First-principles data

ωB97M-V/SMD//B3LYP-D4 predicts that the aqueous cleavage of the Si-N bond of Si(NH2)2(OH)-NHSiH3 (a cluster model of silicon nitride) by H2PO4⁻ (3 further explicit waters, etchant at 1 mol/L, associative path) (remark: this method missed its lab check; ωB97M-V's Si-N barriers are far below those from measured etch rates) has a ΔE‡_elec(gas) contribution to ΔG‡ (25 °C) of 63.7 kJ/mol, a continuum solvation correction ΔΔG_solv to the free-energy barrier at 25 °C of -89.1 kJ/mol, a ZPE part of the Gibbs barrier (25 °C) of 12.0 kJ/mol, a thermal enthalpy contribution to the Gibbs free energy of activation at 25 °C of -1.6 kJ/mol and a −TΔS‡ at 25 °C of 55.0 kJ/mol.

ωB97M-V/SMD//B3LYP-D4 predicts that the rupture of the Si–N linkage upon HF2⁻ attack on Si(NH2)3–NHSiH3 (a molecular model of silicon nitride) in aqueous media (1 M etchant, 3 more waters treated explicitly, associative channel) (remark: this method missed its lab check; probably overstates the barrier, as another protonated group would leave first; ωB97M-V's Si-N barriers are far below those from measured etch rates) has a ΔE‡_elec(gas) contribution to ΔG‡ (25 °C) of 83.3 kJ/mol, a continuum solvation correction ΔΔG_solv to the free-energy barrier at 25 °C of -6.8 kJ/mol, a ZPE part of the Gibbs barrier (25 °C) of -12.8 kJ/mol, a thermal enthalpy contribution to the Gibbs free energy of activation at 25 °C of -1.4 kJ/mol and a −TΔS‡ at 25 °C of 2.7 kJ/mol.

ωB97M-V/SMD//B3LYP-D4 predicts that the aqueous cleavage of the Si-O bond of Si(OSiH3)F2-OSiH3 (a cluster model of SiO2) by water (helped by acetic acid) (1 M etchant, 3 more waters treated explicitly, associative channel) (remark: this method missed its lab check) has a ΔE‡_elec(gas) contribution to ΔG‡ (25 °C) of 41.1 kJ/mol, a continuum solvation correction ΔΔG_solv to the free-energy barrier at 25 °C of -54.4 kJ/mol, a ZPE part of the Gibbs barrier (25 °C) of -2.9 kJ/mol, a thermal enthalpy contribution to the Gibbs free energy of activation at 25 °C of -4.1 kJ/mol and a −TΔS‡ at 25 °C of 66.8 kJ/mol.

ωB97M-V/SMD//B3LYP-D4 gives the reaction of aqueous HF with Si(GeH3)2F-H (a cluster model of SiGe) that breaks the Si-H bond (1 M etchant, 3 more waters treated explicitly, associative channel) (remark: this method missed its lab check) a ΔE‡_elec(gas) contribution to ΔG‡ (25 °C) of 40.4 kJ/mol, a continuum solvation correction ΔΔG_solv to the free-energy barrier at 25 °C of -17.7 kJ/mol, a ZPE part of the Gibbs barrier (25 °C) of -6.6 kJ/mol, a thermal enthalpy contribution to the Gibbs free energy of activation at 25 °C of 2.5 kJ/mol and a −TΔS‡ at 25 °C of 45.9 kJ/mol.

ωB97M-V/SMD//B3LYP-D4 predicts that the aqueous cleavage of the Si-N bond of Si(NH2)3-N(CH3)2 (a cluster model of SiCN) by OH⁻ (3 further explicit waters, etchant at 1 mol/L, associative path) (remark: this method missed its lab check; ωB97M-V's Si-N barriers are far below those from measured etch rates) has a ΔE‡_elec(gas) contribution to ΔG‡ (25 °C) of -22.0 kJ/mol, a continuum solvation correction ΔΔG_solv to the free-energy barrier at 25 °C of 22.3 kJ/mol, a ZPE part of the Gibbs barrier (25 °C) of 8.0 kJ/mol, a thermal enthalpy contribution to the Gibbs free energy of activation at 25 °C of -4.7 kJ/mol and a −TΔS‡ at 25 °C of 63.5 kJ/mol.

ωB97M-V/SMD//B3LYP-D4 gives the Si-N hydrolysis reaction, assisted by H2PO4⁻, in aqueous etching of silicon nitride (modeled as a Si(NH2)2F-NHSiH3 cluster) (1 M etchant, 3 more waters treated explicitly, associative channel) (remark: this method missed its lab check; ωB97M-V's Si-N barriers are far below those from measured etch rates) a ΔE‡_elec(gas) contribution to ΔG‡ (25 °C) of -64.1 kJ/mol, a continuum solvation correction ΔΔG_solv to the free-energy barrier at 25 °C of 35.4 kJ/mol, a ZPE part of the Gibbs barrier (25 °C) of 11.1 kJ/mol, a thermal enthalpy contribution to the Gibbs free energy of activation at 25 °C of -2.1 kJ/mol and a −TΔS‡ at 25 °C of 57.6 kJ/mol.

ωB97M-V/SMD//B3LYP-D4 predicts that the hydrolytic cleavage of Si(CH3)(OH)2-OSiH3 (model cluster for low-k SiOCH) at its Si–O bond with the aid of NH3 in aqueous medium (1 M etchant, 3 more waters treated explicitly, associative channel) (remark: this method missed its lab check) has a ΔE‡_elec(gas) contribution to ΔG‡ (25 °C) of -8.3 kJ/mol, a continuum solvation correction ΔΔG_solv to the free-energy barrier at 25 °C of 3.4 kJ/mol, a ZPE part of the Gibbs barrier (25 °C) of 15.8 kJ/mol, a thermal enthalpy contribution to the Gibbs free energy of activation at 25 °C of -4.3 kJ/mol and a −TΔS‡ at 25 °C of 63.2 kJ/mol.

ωB97M-V/SMD//B3LYP-D4 gives the oxidation of the Ge–H bond in GeF3-H by peracetic acid in aqueous solution (stepwise oxidation mechanism, 3 additional explicit waters, etchant concentration 1 mol/L) (remark: this method missed its lab check; probably too high, as this functional overestimates saddles with a long O-O bond; ωB97M-V's barriers for Ge and SiGe are far above those from measured etch rates) a ΔE‡_elec(gas) contribution to ΔG‡ (25 °C) of 91.7 kJ/mol, a continuum solvation correction ΔΔG_solv to the free-energy barrier at 25 °C of -38.9 kJ/mol, a ZPE part of the Gibbs barrier (25 °C) of 0.0 kJ/mol, a thermal enthalpy contribution to the Gibbs free energy of activation at 25 °C of -2.9 kJ/mol and a −TΔS‡ at 25 °C of 58.3 kJ/mol.

ωB97M-V/SMD//B3LYP-D4 predicts that the aqueous cleavage of the Si-N bond of Si(OSiH3)2(NH2)-NHSiH3 (a cluster model of silicon oxynitride) by OH⁻ (3 further explicit waters, etchant at 1 mol/L, associative path) (remark: this method missed its lab check; probably overstates the barrier, as another protonated group would leave first; ωB97M-V's Si-N barriers are far below those from measured etch rates) has a ΔE‡_elec(gas) contribution to ΔG‡ (25 °C) of 15.8 kJ/mol, a continuum solvation correction ΔΔG_solv to the free-energy barrier at 25 °C of 44.3 kJ/mol, a ZPE part of the Gibbs barrier (25 °C) of -9.4 kJ/mol, a thermal enthalpy contribution to the Gibbs free energy of activation at 25 °C of -5.3 kJ/mol and a −TΔS‡ at 25 °C of 10.9 kJ/mol.

ωB97M-V/SMD//B3LYP-D4 gives the aqueous cleavage of the B-N bond of B(OH)2-NHB(NH2)2 (a cluster model of boron nitride) by water (helped by H3PO4) (1 M etchant, 3 more waters treated explicitly, associative channel) (remark: this method missed its lab check) a ΔE‡_elec(gas) contribution to ΔG‡ (25 °C) of 48.0 kJ/mol, a continuum solvation correction ΔΔG_solv to the free-energy barrier at 25 °C of -4.2 kJ/mol, a ZPE part of the Gibbs barrier (25 °C) of -1.4 kJ/mol, a thermal enthalpy contribution to the Gibbs free energy of activation at 25 °C of -1.9 kJ/mol and a −TΔS‡ at 25 °C of 4.5 kJ/mol.

ωB97M-V/SMD//B3LYP-D4 predicts that Si(OH)F-Si bond cleavage on model Si(100) (edge of a Si10 cage, H caps, etchant: OH⁻, solvent: water) (1 M etchant, 3 more waters treated explicitly, associative channel) (remark: this method missed its lab check) has a ΔE‡_elec(gas) contribution to ΔG‡ (25 °C) of 22.8 kJ/mol, a continuum solvation correction ΔΔG_solv to the free-energy barrier at 25 °C of 31.9 kJ/mol, a ZPE part of the Gibbs barrier (25 °C) of -3.6 kJ/mol, a thermal enthalpy contribution to the Gibbs free energy of activation at 25 °C of -6.2 kJ/mol and a −TΔS‡ at 25 °C of 14.4 kJ/mol.

ωB97M-V/SMD//B3LYP-D4 gives the aqueous cleavage of the Si-N bond of Si(OPO(OH)2)(OH)2-NHSiH3 (a cluster model of nitride in phosphoric acid) by OH⁻ (3 further explicit waters, etchant at 1 mol/L, associative path) (remark: this method missed its lab check; ωB97M-V's Si-N barriers are far below those from measured etch rates) a ΔE‡_elec(gas) contribution to ΔG‡ (25 °C) of 151.4 kJ/mol, a continuum solvation correction ΔΔG_solv to the free-energy barrier at 25 °C of -96.6 kJ/mol, a ZPE part of the Gibbs barrier (25 °C) of 0.7 kJ/mol, a thermal enthalpy contribution to the Gibbs free energy of activation at 25 °C of -1.4 kJ/mol and a −TΔS‡ at 25 °C of 3.6 kJ/mol.

ωB97M-V/SMD//B3LYP-D4 gives the SiH2(OH)-GeH3 + HO2⁻ reaction in aqueous solution (Si–Ge bond oxidation, SiGe cluster model) (stepwise oxidation mechanism, 3 additional explicit waters, etchant concentration 1 mol/L) (remark: this method missed its lab check; ωB97M-V's barriers for Ge and SiGe are far above those from measured etch rates) a ΔE‡_elec(gas) contribution to ΔG‡ (25 °C) of 13.6 kJ/mol, a continuum solvation correction ΔΔG_solv to the free-energy barrier at 25 °C of 13.3 kJ/mol, a ZPE part of the Gibbs barrier (25 °C) of 0.9 kJ/mol, a thermal enthalpy contribution to the Gibbs free energy of activation at 25 °C of -3.4 kJ/mol and a −TΔS‡ at 25 °C of 9.0 kJ/mol.

ωB97M-V/SMD//B3LYP-D4 gives the aqueous cleavage of the Ge-H bond of GeH2(GeH3)-H (a cluster model of germanium) by OH⁻ (3 further explicit waters, etchant at 1 mol/L, direct path with no adduct) (remark: this method missed its lab check; rough, as its top isn't a saddle; ωB97M-V's barriers for Ge and SiGe are far above those from measured etch rates) a ΔE‡_elec(gas) contribution to ΔG‡ (25 °C) of 81.8 kJ/mol, a continuum solvation correction ΔΔG_solv to the free-energy barrier at 25 °C of -10.8 kJ/mol, a ZPE part of the Gibbs barrier (25 °C) of 1.9 kJ/mol, a thermal enthalpy contribution to the Gibbs free energy of activation at 25 °C of -0.4 kJ/mol and a −TΔS‡ at 25 °C of 51.8 kJ/mol.

ωB97M-V/SMD//B3LYP-D4 predicts that splitting of Si(CH3)2(OH)–OH (a cluster mimicking low-k organosilica) at the Si–O bond by HF and H3O⁺ acting together in water (3 extra explicit H2O, [preassociated etchant] = 1 M, direct route, no adduct) (remark: this method missed its lab check) has a ΔE‡_elec(gas) contribution to ΔG‡ (25 °C) of -81.2 kJ/mol, a continuum solvation correction ΔΔG_solv to the free-energy barrier at 25 °C of 75.9 kJ/mol, a ZPE part of the Gibbs barrier (25 °C) of 9.1 kJ/mol, a thermal enthalpy contribution to the Gibbs free energy of activation at 25 °C of -0.4 kJ/mol and a −TΔS‡ at 25 °C of 53.5 kJ/mol.

ωB97M-V/SMD//B3LYP-D4 gives the aqueous cleavage of the Si-O bond of Si(OH)2-O in the ring Si(OH)2O(SiH2O)3 (a cluster model of SiO2) by water (+3 explicit H2O, pure H2O, associative) (remark: this method missed its lab check) a ΔE‡_elec(gas) contribution to ΔG‡ (25 °C) of 26.2 kJ/mol, a continuum solvation correction ΔΔG_solv to the free-energy barrier at 25 °C of -8.4 kJ/mol, a ZPE part of the Gibbs barrier (25 °C) of 14.4 kJ/mol, a thermal enthalpy contribution to the Gibbs free energy of activation at 25 °C of -5.9 kJ/mol and a −TΔS‡ at 25 °C of 60.8 kJ/mol.

ωB97M-V/SMD//B3LYP-D4 gives F⁻-induced Ge–Si bond scission in the SiGe model cluster GeH(OH)2-SiH3 in water (1 M etchant, 3 more waters treated explicitly, associative channel) (remark: this method missed its lab check; ωB97M-V's barriers for Ge and SiGe are far above those from measured etch rates) a ΔE‡_elec(gas) contribution to ΔG‡ (25 °C) of -36.4 kJ/mol, a continuum solvation correction ΔΔG_solv to the free-energy barrier at 25 °C of 100.4 kJ/mol, a ZPE part of the Gibbs barrier (25 °C) of 8.3 kJ/mol, a thermal enthalpy contribution to the Gibbs free energy of activation at 25 °C of -3.8 kJ/mol and a −TΔS‡ at 25 °C of 62.5 kJ/mol.

ωB97M-V/SMD//B3LYP-D4 predicts that H3O⁺-mediated Ga–As bond hydrolysis in Ga(OH)2(H2O)–AsH2 (GaAs cluster model) in aqueous solution (microsolvated by 3 additional H2O, c(etchant) = 1 mol/L, bond hydrolysis) (remark: this method missed its lab check; the metal has fewer neighbors than in many solids, so may react far more easily than its film; the metal may hold too few waters; ωB97M-V's barriers on metals are below measured ones) has a ΔE‡_elec(gas) contribution to ΔG‡ (25 °C) of 136.8 kJ/mol, a continuum solvation correction ΔΔG_solv to the free-energy barrier at 25 °C of -49.2 kJ/mol, a ZPE part of the Gibbs barrier (25 °C) of -15.0 kJ/mol, a thermal enthalpy contribution to the Gibbs free energy of activation at 25 °C of -0.6 kJ/mol and a −TΔS‡ at 25 °C of 1.3 kJ/mol.

ωB97M-V/SMD//B3LYP-D4 gives the aqueous cleavage of the Ge-O bond of GeCl2(OH)-OGeH3 (a cluster model of GeO2) by OH⁻ (3 further explicit waters, etchant at 1 mol/L, associative path) (remark: this method missed its lab check) a ΔE‡_elec(gas) contribution to ΔG‡ (25 °C) of 133.6 kJ/mol, a continuum solvation correction ΔΔG_solv to the free-energy barrier at 25 °C of -72.7 kJ/mol, a ZPE part of the Gibbs barrier (25 °C) of -10.5 kJ/mol, a thermal enthalpy contribution to the Gibbs free energy of activation at 25 °C of -5.9 kJ/mol and a −TΔS‡ at 25 °C of 13.0 kJ/mol.

ωB97M-V/SMD//B3LYP-D4 predicts that the aqueous cleavage of the Si-N bond of Si(NH2)3-NHSiH3 (a cluster model of silicon nitride) by water (helped by acetic acid) (3 further explicit waters, etchant at 1 mol/L, associative path) (remark: this method missed its lab check; ωB97M-V's Si-N barriers are far below those from measured etch rates) has a ΔE‡_elec(gas) contribution to ΔG‡ (25 °C) of 68.8 kJ/mol, a continuum solvation correction ΔΔG_solv to the free-energy barrier at 25 °C of -109.4 kJ/mol, a ZPE part of the Gibbs barrier (25 °C) of 12.6 kJ/mol, a thermal enthalpy contribution to the Gibbs free energy of activation at 25 °C of -0.5 kJ/mol and a −TΔS‡ at 25 °C of 53.8 kJ/mol.

ωB97M-V/SMD//B3LYP-D4 gives the aqueous cleavage of the Ga-P bond of Ga(OH)2(H2O)-PH2 (a cluster model of GaP) by HF (6 further explicit waters, etchant at 1 mol/L, a path on which the metal first binds the new group) (remark: this method missed its lab check; the metal has fewer neighbors than in many solids, so may react far more easily than its film; the metal may hold too few waters; ωB97M-V's barriers on metals are below measured ones) a ΔE‡_elec(gas) contribution to ΔG‡ (25 °C) of 101.7 kJ/mol, a continuum solvation correction ΔΔG_solv to the free-energy barrier at 25 °C of -21.4 kJ/mol, a ZPE part of the Gibbs barrier (25 °C) of -11.4 kJ/mol, a thermal enthalpy contribution to the Gibbs free energy of activation at 25 °C of -1.7 kJ/mol and a −TΔS‡ at 25 °C of 4.7 kJ/mol.

ωB97M-V/SMD//B3LYP-D4 gives the aqueous oxidation of the Ge-H bond of GeH(SiH3)2-H (a cluster model of SiGe) by H2O2 (3 further explicit waters, etchant at 1 mol/L, one-step oxidation) (remark: this method missed its lab check; B3LYP-D4 and ωB97M-V disagree, so the saddle may be misplaced; probably too high, as this functional overestimates saddles with a long O-O bond; ωB97M-V's barriers for Ge and SiGe are far above those from measured etch rates) a ΔE‡_elec(gas) contribution to ΔG‡ (25 °C) of 90.0 kJ/mol, a continuum solvation correction ΔΔG_solv to the free-energy barrier at 25 °C of 33.8 kJ/mol, a ZPE part of the Gibbs barrier (25 °C) of -7.2 kJ/mol, a thermal enthalpy contribution to the Gibbs free energy of activation at 25 °C of 1.8 kJ/mol and a −TΔS‡ at 25 °C of 45.3 kJ/mol.

ωB97M-V/SMD//B3LYP-D4 gives the aqueous cleavage of the Si-N bond of Si(NHSiH3)3-NH2 (a cluster model of silicon nitride) by F⁻ with NH4⁺ (3 further explicit waters, etchant at 1 mol/L, its parts already together, associative path) (remark: this method missed its lab check; ωB97M-V's Si-N barriers are far below those from measured etch rates) a ΔE‡_elec(gas) contribution to ΔG‡ (25 °C) of -73.0 kJ/mol, a continuum solvation correction ΔΔG_solv to the free-energy barrier at 25 °C of 54.3 kJ/mol, a ZPE part of the Gibbs barrier (25 °C) of 9.6 kJ/mol, a thermal enthalpy contribution to the Gibbs free energy of activation at 25 °C of 0.6 kJ/mol and a −TΔS‡ at 25 °C of 53.6 kJ/mol.

ωB97M-V/SMD//B3LYP-D4 predicts that aqueous-phase scission of the silicon–oxygen bond in Si(OH)3-OSiH3 (a molecular model for SiO2) by the NH2O⁻ ion (1 M etchant, 3 more waters treated explicitly, associative channel) (remark: this method missed its lab check) has a ΔE‡_elec(gas) contribution to ΔG‡ (25 °C) of 48.3 kJ/mol, a continuum solvation correction ΔΔG_solv to the free-energy barrier at 25 °C of 4.2 kJ/mol, a ZPE part of the Gibbs barrier (25 °C) of -2.3 kJ/mol, a thermal enthalpy contribution to the Gibbs free energy of activation at 25 °C of -2.3 kJ/mol and a −TΔS‡ at 25 °C of 8.2 kJ/mol.